DFT results

[TASK] B on Si's site near the interface of SiO2 on Si3N4, 0.8 Å into the amorphous SiO2 from interface 2, at a site bonded to 1 N + 3 O (remark: one site in one model; shallow levels aren't counted): charge state stable throughout the band gap of amorphous Si₃N₄ = -1 e